Crystal, Symmetry, System, Theory, Binding energy of chains in HSE06+TS [meV/Å]
Sb₂Se₂Te, No. 12, "scheme: MBD-FI, parts: chains", HSE06+TS (on r2SCAN+rVV10's structures), 379